First-principles data

* amorphous In-Ga-Zn-O (In:Ga:Zn = 1:4:1), O atom (bonded to 3 Ga; 2.55 Å from the defect) at an O vacancy holding two H (charge 0; as two H on metals; the missing O was bonded to 3 Ga and 1 Zn; nearest metals Ga at 1.7 Å, Ga at 2.0 Å, Ga at 2.4 Å, Zn at 2.7 Å and Ga at 3.5 Å): HSE06 on r2SCAN geometries (remark: such values missed their lab check; a learned potential made the glass) oxygen-17 quadrupolar coupling C_Q 5.83 MHz